Simulation summary

With DFT-PBEsol, we obtain for a NiIrGe₂(100) slab (Pmn2₁) (film 5.4 angstroms in thickness) a work function Φ of 4.75 eV.
With PET-MAD-S 1.6 (machine-learned potential), we obtain for Sn₃GeSi₄C₈ (R3m) a cell volume per atom of 12.7 A^3/atom.
With DFT (LDA), we obtain for a 2D form of BiScSb₂Te₆ (Pm) (1 layer thick) (remark: doubtful) an ionization energy of 5.52 eV.
Calculations on Ir₂TaZrSi₂ (Pmn2₁) with PET-OMat-S (machine-learned potential) yield an E_f of -0.96 eV atom⁻¹.
Calculations on 1T-tantalum(IV) sulfide (P3̄m1) with PBE+D3(BJ) yield an E_f of -1.17 eV atom⁻¹. When TaS2 (hexagonal) is measured, the formation enthalpy is -354 kJ/mol (298 K).
With DFT (LDA), we obtain for an InScYN₃(110) slab (I4mm) (film 7.0 angstroms in thickness) a calculated bandgap energy of 0.85 eV.
Calculations on ZnGeN2 (P21/c) with DFT-PBEsol yield a calculated lowest direct bandgap of 1.637 eV. As measured, ZnGeN2 (orthorhombic, Pna21) has a band gap of 3.3 eV.
Calculations on PdPtSe₄ (P2₁/c) with DFT-PBEsol yield a cell volume per atom of 21.9 A^3/atom.